Calculated properties

HSE06 gives freestanding monolayer h-BN with P substituted at the B site (remark: depends on the cell's size; not checked against measurements) a formation energy when neutral (from black P and α-B) of 2.99 eV.

HSE06 gives an N vacancy near the interface of Si3N4 on the polar faces of Al0.25Ga0.75N (1.2 Å into the amorphous Si3N4 from interface 1, the metal face, (0001), of Al0.25Ga0.75N against Si3N4, at a site bonded to 1 Ga + 2 Si) (remark: one site in one model; the glass itself may hold the carrier; this method missed its lab check) a +1/0 CTL relative to the Al0.25Ga0.75N VBM of 2.93 eV, a trap level (+1/0) below E_C of Al0.25Ga0.75N of 0.79 eV, a thermodynamic transition level ε(+1/0) relative to the valence band maximum of amorphous Si3N4 of 2.24 eV, a (+1/0) charge transition level below the CBM of amorphous Si3N4 of 2.20 eV, a 0/-1 CTL relative to the Al0.25Ga0.75N VBM of 3.15 eV and a trap level (0/-1) below E_C of Al0.25Ga0.75N of 0.57 eV.